{"formula": "Pca2_1 Hf0.5Zr0.5O2:(La,Sc) with 3.12% La and 3.12% Sc on the cation sublattice and 1.56% charge-compensating V_O on the O sublattice", "case": "stress-free, one quasi-random Hf15Zr15LaScO63 cell, single domain, axis 1 the long one and 3 along the polarization as counted from fluorite", "xc": "DFT (LDA)", "remark": "not checked against measurements", "second-order elastic constant C44 [GPa]": 87, "second-order elastic constant C55 [GPa]": 89, "second-order elastic constant C66 [GPa]": 122}
{"formula": "polar Pca2₁ Hf0.5Zr0.5O2 containing Gd on 6.25% of cation sites together with compensating O-site vacancies on 1.56% of O sites", "case": "(111) film at +1% biaxial strain, one quasi-random Hf15Zr15Gd2O63 cell, single domain, axis 1 the long one and 3 along the polarization as counted from fluorite", "xc": "r2SCAN+rVV10", "remark": "not checked against measurements", "second-order elastic constant C44 [GPa]": 83, "second-order elastic constant C55 [GPa]": 74, "second-order elastic constant C66 [GPa]": 110}
{"formula": "polar orthorhombic (Pca21) Hf0.5Zr0.5O2 with Gd on 6.25% of the cation sites and F on 3.12% of the anion sites", "case": "stress-free, one quasi-random Hf15Zr15Gd2O62F2 cell, single domain, axis 1 the long one and 3 along the polarization as counted from fluorite", "xc": "DFT (r2SCAN)", "remark": "not checked against measurements", "second-order elastic constant C44 [GPa]": 87, "second-order elastic constant C55 [GPa]": 82, "second-order elastic constant C66 [GPa]": 119}
{"formula": "polar Pca2₁ ZrO2 containing Ca on 9.38% of cation sites together with compensating O-site vacancies on 4.69% of O sites", "case": "stress-free, one quasi-random Zr29Ca3O61 cell, single domain, axis 1 the long one and 3 along the polarization as counted from fluorite", "xc": "r2SCAN+rVV10", "remark": "not checked against measurements; the polar phase is strongly distorted", "second-order elastic constant C44 [GPa]": 66, "second-order elastic constant C55 [GPa]": 63, "second-order elastic constant C66 [GPa]": 77}
{"formula": "polar Pca2₁ HfO2 containing Y on 12.5% of cation sites together with compensating O-site vacancies on 3.12% of O sites", "case": "(111) film at 0% biaxial strain, one quasi-random Hf28Y4O62 cell, single domain, axis 1 the long one and 3 along the polarization as counted from fluorite", "xc": "DFT (LDA)", "remark": "not checked against measurements", "second-order elastic constant C44 [GPa]": 75, "second-order elastic constant C55 [GPa]": 66, "second-order elastic constant C66 [GPa]": 104}
{"formula": "polar orthorhombic (Pca21) ZrO2 with Yb on 6.25% of the cation sites and compensating vacancies on 1.56% of the O sites", "case": "stress-free, one quasi-random Zr30Yb2O63 cell, single domain, axis 1 the long one and 3 along the polarization as counted from fluorite", "xc": "DFT-PBEsol", "remark": "not checked against measurements", "second-order elastic constant C44 [GPa]": 76, "second-order elastic constant C55 [GPa]": 74, "second-order elastic constant C66 [GPa]": 107}
{"formula": "polar Pca2₁ ZrO2 containing Ba on 3.12% of cation sites together with compensating O-site vacancies on 1.56% of O sites", "case": "(111) film at 0% biaxial strain, one quasi-random Zr31BaO63 cell, single domain, axis 1 the long one and 3 along the polarization as counted from fluorite", "xc": "DFT (LDA)", "remark": "not checked against measurements", "second-order elastic constant C44 [GPa]": 84, "second-order elastic constant C55 [GPa]": 87, "second-order elastic constant C66 [GPa]": 117}
{"formula": "polar Pca2₁ Hf0.5Zr0.5O2 containing Ca on 3.12% of cation sites together with compensating O-site vacancies on 1.56% of O sites", "case": "(111) film at 0% biaxial strain, one quasi-random Zr16Hf15CaO63 cell, single domain, axis 1 the long one and 3 along the polarization as counted from fluorite", "xc": "r2SCAN+rVV10", "remark": "not checked against measurements", "second-order elastic constant C44 [GPa]": 88, "second-order elastic constant C55 [GPa]": 85, "second-order elastic constant C66 [GPa]": 120}
{"formula": "polar Pca2₁ Hf0.5Zr0.5O2 containing Mg on 3.12% of cation sites together with compensating O-site vacancies on 1.56% of O sites", "case": "(001) film at +1% biaxial strain, one quasi-random Zr16Hf15MgO63 cell, single domain, axis 1 the long one and 3 along the polarization as counted from fluorite", "xc": "DFT-PBEsol", "remark": "not checked against measurements", "second-order elastic constant C44 [GPa]": 78, "second-order elastic constant C55 [GPa]": 72, "second-order elastic constant C66 [GPa]": 106}
{"formula": "Pca2_1 HfO2:(Al,Si) with 6.25% Al and 3.12% Si on the cation sublattice and 1.56% charge-compensating V_O on the O sublattice", "case": "stress-free, one quasi-random Hf29Al2SiO63 cell, single domain, axis 1 the long one and 3 along the polarization as counted from fluorite", "xc": "DFT (LDA)", "remark": "not checked against measurements", "second-order elastic constant C44 [GPa]": 76, "second-order elastic constant C55 [GPa]": 36, "second-order elastic constant C66 [GPa]": 98}
{"formula": "polar orthorhombic (Pca21) HfO2 with Zr on 50% of the cation sites, with the dopants filling adjacent cation planes in turn, normal to the polar phase's a axis", "case": "stress-free, Hf16Zr16O64 cell, single domain, axis 1 the long one and 3 along the polarization as counted from fluorite", "xc": "r2SCAN+rVV10", "remark": "not checked against measurements", "second-order elastic constant C44 [GPa]": 94, "second-order elastic constant C55 [GPa]": 96, "second-order elastic constant C66 [GPa]": 135}
{"formula": "Pca2_1 ZrO2:(Al,Sc) with 6.25% Al and 6.25% Sc on the cation sublattice and 3.12% charge-compensating V_O on the O sublattice", "case": "stress-free, one quasi-random Zr28Al2Sc2O62 cell, single domain, axis 1 the long one and 3 along the polarization as counted from fluorite", "xc": "r2SCAN+rVV10", "remark": "not checked against measurements; a more distorted form of the stress-free polar phase is lower", "second-order elastic constant C44 [GPa]": 69, "second-order elastic constant C55 [GPa]": 54, "second-order elastic constant C66 [GPa]": 91}
{"formula": "HfO2:Ti (Pca2₁, Ti on 12.5% of cation sites)", "case": "stress-free, one quasi-random Hf28Ti4O64 cell, single domain, axis 1 the long one and 3 along the polarization as counted from fluorite", "xc": "hybrid DFT (HSE06)", "remark": "not checked against measurements", "second-order elastic constant C44 [GPa]": 90, "second-order elastic constant C55 [GPa]": 61, "second-order elastic constant C66 [GPa]": 117}
{"formula": "polar orthorhombic (Pca21) Hf0.5Zr0.5O2 with Si on 6.25% of the cation sites", "case": "(111) film at 0% biaxial strain, one quasi-random Hf15Zr15Si2O64 cell, single domain, axis 1 the long one and 3 along the polarization as counted from fluorite", "xc": "r2SCAN+rVV10", "remark": "not checked against measurements", "second-order elastic constant C44 [GPa]": 81, "second-order elastic constant C55 [GPa]": 31, "second-order elastic constant C66 [GPa]": 96}
{"formula": "polar orthorhombic (Pca21) HfO2 with Mo on 6.25% of the cation sites and compensating vacancies on 3.12% of the cation sites", "case": "stress-free, one quasi-random Hf29Mo2O64 cell, single domain, axis 1 the long one and 3 along the polarization as counted from fluorite", "xc": "r2SCAN+rVV10", "remark": "not checked against measurements", "second-order elastic constant C44 [GPa]": 87, "second-order elastic constant C55 [GPa]": 87, "second-order elastic constant C66 [GPa]": 126}
{"formula": "Al-doped, O-deficient Pca2_1 Hf0.5Zr0.5O2 with Al on 6.25% of cation sites and O vacancies on 1.56% (charge-compensating) plus 3.12% (uncompensated) of the O sites", "case": "stress-free, one quasi-random Hf15Zr15Al2O61 cell, single domain, axis 1 the long one and 3 along the polarization as counted from fluorite", "xc": "DFT (LDA)", "remark": "not checked against measurements", "second-order elastic constant C44 [GPa]": 78, "second-order elastic constant C55 [GPa]": 78, "second-order elastic constant C66 [GPa]": 121}
{"formula": "polar orthorhombic (Pca21) ZrO2 with Mg on 3.12% of the cation sites and compensating vacancies on 1.56% of the O sites", "case": "(111) film at -3% biaxial strain, one quasi-random Zr31MgO63 cell, single domain, axis 1 the long one and 3 along the polarization as counted from fluorite", "xc": "DFT-PBEsol", "remark": "not checked against measurements", "second-order elastic constant C44 [GPa]": 78, "second-order elastic constant C55 [GPa]": 83, "second-order elastic constant C66 [GPa]": 116}
{"formula": "polar Pca2₁ HfO2 containing Mg on 3.12% of cation sites together with compensating O-site vacancies on 1.56% of O sites", "case": "(111) film at +3% biaxial strain, one quasi-random Hf31MgO63 cell, single domain, axis 1 the long one and 3 along the polarization as counted from fluorite", "xc": "DFT (LDA)", "remark": "not checked against measurements", "second-order elastic constant C44 [GPa]": 72, "second-order elastic constant C55 [GPa]": 49, "second-order elastic constant C66 [GPa]": 92}
{"formula": "Y-doped polar orthorhombic ZrO2 (Pca2₁) with Y on 6.25% of cation sites, compensating vacancies on 1.56% of O sites, and the dopants filling adjacent cation planes normal to b in turn", "case": "stress-free, Zr30Y2O63 cell, single domain, axis 1 the long one and 3 along the polarization as counted from fluorite", "xc": "hybrid DFT (HSE06)", "remark": "not checked against measurements", "second-order elastic constant C44 [GPa]": 83, "second-order elastic constant C55 [GPa]": 69, "second-order elastic constant C66 [GPa]": 107}
{"formula": "polar orthorhombic (Pca21) ZrO2 with S on 3.12% of the anion sites", "case": "stress-free, Zr32O62S2 cell, single domain, axis 1 the long one and 3 along the polarization as counted from fluorite", "xc": "DFT (r2SCAN)", "remark": "not checked against measurements", "second-order elastic constant C44 [GPa]": 73, "second-order elastic constant C55 [GPa]": 84, "second-order elastic constant C66 [GPa]": 118}
{"formula": "polar Pca2₁ Hf0.75Zr0.25O2 containing La on 6.25% of cation sites together with compensating O-site vacancies on 1.56% of O sites", "case": "stress-free, one quasi-random Hf23Zr7La2O63 cell, single domain, axis 1 the long one and 3 along the polarization as counted from fluorite", "xc": "DFT (r2SCAN)", "remark": "not checked against measurements", "second-order elastic constant C44 [GPa]": 88, "second-order elastic constant C55 [GPa]": 78, "second-order elastic constant C66 [GPa]": 112}
{"formula": "polar Pca2₁ HfO2 containing Sr on 6.25% of cation sites together with compensating O-site vacancies on 3.12% of O sites", "case": "(001) film at 0% biaxial strain, one quasi-random Hf30Sr2O62 cell, single domain, axis 1 the long one and 3 along the polarization as counted from fluorite", "xc": "DFT (LDA)", "remark": "not checked against measurements", "second-order elastic constant C44 [GPa]": 90, "second-order elastic constant C55 [GPa]": 85, "second-order elastic constant C66 [GPa]": 115}
{"formula": "Pca2_1 ZrO2:(Gd,Ti) with 6.25% Gd and 3.12% Ti on the cation sublattice and 1.56% charge-compensating V_O on the O sublattice", "case": "stress-free, one quasi-random Zr29Gd2TiO63 cell, single domain, axis 1 the long one and 3 along the polarization as counted from fluorite", "xc": "DFT (LDA)", "remark": "not checked against measurements", "second-order elastic constant C44 [GPa]": 76, "second-order elastic constant C55 [GPa]": 77, "second-order elastic constant C66 [GPa]": 112}
{"formula": "polar Pca2₁ Hf0.5Zr0.5O2 containing Zn on 3.12% of cation sites together with compensating O-site vacancies on 1.56% of O sites", "case": "(111) film at 0% biaxial strain, one quasi-random Zr16Hf15ZnO63 cell, single domain, axis 1 the long one and 3 along the polarization as counted from fluorite", "xc": "DFT-PBEsol", "remark": "not checked against measurements", "second-order elastic constant C44 [GPa]": 78, "second-order elastic constant C55 [GPa]": 78, "second-order elastic constant C66 [GPa]": 114}
{"formula": "Pca2_1 Hf0.5Zr0.5O2:(Y,Ga) with 3.12% Y and 3.12% Ga on the cation sublattice and 1.56% charge-compensating V_O on the O sublattice", "case": "stress-free, one quasi-random Hf15Zr15YGaO63 cell, single domain, axis 1 the long one and 3 along the polarization as counted from fluorite", "xc": "DFT-PBEsol", "remark": "not checked against measurements", "second-order elastic constant C44 [GPa]": 75, "second-order elastic constant C55 [GPa]": 74, "second-order elastic constant C66 [GPa]": 112}
{"formula": "polar orthorhombic (Pca21) ZrO2 with Sc on 3.12% of the cation sites and V on 3.12% of the cation sites", "case": "stress-free, one quasi-random Zr30ScVO64 cell, single domain, axis 1 the long one and 3 along the polarization as counted from fluorite", "xc": "DFT-PBEsol", "remark": "not checked against measurements", "second-order elastic constant C44 [GPa]": 76, "second-order elastic constant C55 [GPa]": 74, "second-order elastic constant C66 [GPa]": 107}
{"formula": "polar orthorhombic (Pca21) HfO2 with Ca on 3.12% of the cation sites and compensating vacancies on 1.56% of the O sites", "case": "(001) film at -3% biaxial strain, one quasi-random Hf31CaO63 cell, single domain, axis 1 the long one and 3 along the polarization as counted from fluorite", "xc": "DFT (LDA)", "remark": "not checked against measurements", "second-order elastic constant C44 [GPa]": 95, "second-order elastic constant C55 [GPa]": 105, "second-order elastic constant C66 [GPa]": 150}
{"formula": "polar orthorhombic (Pca21) Hf0.5Zr0.5O2 with Sc on 3.12% of the cation sites and Ta on 3.12% of the cation sites", "case": "stress-free, one quasi-random Hf15Zr15ScTaO64 cell, single domain, axis 1 the long one and 3 along the polarization as counted from fluorite", "xc": "r2SCAN+rVV10", "remark": "not checked against measurements", "second-order elastic constant C44 [GPa]": 93, "second-order elastic constant C55 [GPa]": 94, "second-order elastic constant C66 [GPa]": 134}
{"formula": "polar orthorhombic (Pca21) ZrO2 with Er on 12.5% of the cation sites and compensating vacancies on 3.12% of the O sites", "case": "stress-free, one quasi-random Zr28Er4O62 cell, single domain, axis 1 the long one and 3 along the polarization as counted from fluorite", "xc": "DFT-PBEsol", "remark": "not checked against measurements; a more distorted form of the stress-free polar phase is lower", "second-order elastic constant C44 [GPa]": 67, "second-order elastic constant C55 [GPa]": 66, "second-order elastic constant C66 [GPa]": 96}
{"formula": "Ga/Ta co-substituted Pca2₁ ZrO2 (Ga on 12.5% of cation sites, Ta on 12.5% of cation sites)", "case": "stress-free, one quasi-random Zr24Ga4Ta4O64 cell, single domain, axis 1 the long one and 3 along the polarization as counted from fluorite", "xc": "r2SCAN+rVV10", "remark": "not checked against measurements; linear only in small strains", "second-order elastic constant C44 [GPa]": 66, "second-order elastic constant C55 [GPa]": 54, "second-order elastic constant C66 [GPa]": 92}
{"formula": "polar orthorhombic (Pca21) HfO2 with Ce on 6.25% of the cation sites, with the dopants filling adjacent cation planes in turn, normal to the polar phase's c axis", "case": "stress-free, Hf30Ce2O64 cell, single domain, axis 1 the long one and 3 along the polarization as counted from fluorite", "xc": "hybrid DFT (HSE06)", "remark": "not checked against measurements", "second-order elastic constant C44 [GPa]": 96, "second-order elastic constant C55 [GPa]": 85, "second-order elastic constant C66 [GPa]": 128}
{"formula": "polar orthorhombic (Pca21) Hf0.5Zr0.5O2 with Y on 6.25% of the cation sites and Ta on 6.25% of the cation sites", "case": "(001) film at -2% biaxial strain, one quasi-random Hf14Zr14Y2Ta2O64 cell, single domain, axis 1 the long one and 3 along the polarization as counted from fluorite", "xc": "r2SCAN+rVV10", "remark": "not checked against measurements", "second-order elastic constant C44 [GPa]": 94, "second-order elastic constant C55 [GPa]": 103, "second-order elastic constant C66 [GPa]": 150}